Calculated properties

At the LDA level, BaCdO2 [P4/mmm] (remark: doubtful: the cell and its end members may not have kept one structure) shows an excess enthalpy over a mechanical mixture of Fm-3m CdO and Fm-3m BaO of 214.2 meV atom⁻¹.